Computed values

Ge(100)-(2×1)-H phase with all dimers doubly occupied as H–Ge–Ge–H, band of the rock of CH3 bonded to N (mixed with the antisymmetric N-C stretch of CH3 bonded to N; the 3rd highest in wavenumber of 3 such; one mode per cell) at the reacting site after the step Ge-H* + SiMe3(NMe2) → Ge-NMe2* + SiHMe3, 1.3 nm² per periodic cell
functional: DFT (PBEsol)
remark: not checked against measurements; the product may have lower forms; rough, from few k-points
IR intensity per cell summed over both in-plane directions: 1.3 km/mol

C [Fd-3m], Be on C's site, in the growth that favours it most, with chemical potentials relative to the elements of -0.48 eV for Be and 0.12 eV for C
functional: r2SCAN with HSE06 band edges
remark: not checked against measurements
E_form at the VBM (q = +1): 5.35 eV
E_form at the VBM (q = 0): 6.00 eV
E_form at the VBM (q = -1): 7.20 eV

cyclo-CH(CH2CH3)CH2CH2CH2CH2 adsorbed on Ru(10-11)
functional: detailed balance with unit sticking on r2SCAN+rVV10//rev-vdW-DF2
remark: the same calculation in rev-vdW-DF2 missed its lab check on binding energies
log10(kd/s⁻¹) for desorption at 200 °C: 4.7
log10(kd/s⁻¹) for desorption at 300 °C: 6.8
log10(kd/s⁻¹) for desorption at 400 °C: 8.2

bixbyite indium(III) oxide [Ia-3], substitutional Be on the In site, indium site having 6 oxygen neighbours, mean distance 2.19 Å, excess of spin-up over spin-down worth 1 μB at charge 0 and 0 μB at charge -1
functional: hybrid DFT (HSE06)
remark: the same atoms are lower as another defect
ΔQ in the one-dimensional configuration coordinate diagram (0/-1): 2.94 amu^½ Å
maximum ionic displacement between the 0 and -1 charge states: 0.16 Å

amorphous SiO2 with 4.1 OH per nm², bis(ethylcyclopentadienyl)ruthenium adsorbed on a full inhibitor layer of methanesulfonic acid (bound by MeSO3H + OH* → CH3SO3* + H2O; 3.4 per nm²), 1.45 nm² cell, gas at 10 Pa
functional: transition-state theory on rev-vdW-DF2//r2SCAN+rVV10
remark: not checked against measurements; one patch of a glass that a learned potential made; the slab has a lower form; with estimated vibrations
log10 of the equilibrium fractional coverage of the molecular (non-dissociated) precursor state at 250 °C, ignoring its reactions: -8.6

the reaction CCCC* → 2 C2* on Rh(211)
functional: harmonic transition-state theory on optB88-vdW//rev-vdW-DF2
remark: the same calculation in rev-vdW-DF2 missed its lab check on barriers
log10 kf(200 °C) in s⁻¹: 6.1
log10 kf(300 °C) in s⁻¹: 7.4
log10 kf(400 °C) in s⁻¹: 8.3
lg(k_rev/s⁻¹) at 300 °C, site-normalised, unit coverages: 0.4

P42/nmc tetragonal ZrO2, Ca on 3.12% of cation sites, compensating O vacancies on 1.56% of O sites, +1% biaxial strain relative to the polar phase's (001) plane, lowest-energy orientation for this phase, one Zr31CaO63 SQS cell
functional: r2SCAN+rVV10
remark: not checked against measurements
orientationally averaged ε∞: 4.99

gas-phase reaction Te(CF3)2 → Te(CF3) + CF3
functional: a collision-limit estimate on ωB97M(2)//PBE0-D3(BJ)
remark: not checked against measurements; spin-orbit coupling is treated only roughly
upper limit of log10 k∞ (k∞ in s⁻¹) at 200 °C: -4.5
upper limit of log10 k∞ (k∞ in s⁻¹) at 300 °C: -0.3
upper limit of log10 k∞ (k∞ in s⁻¹) at 400 °C: 2.6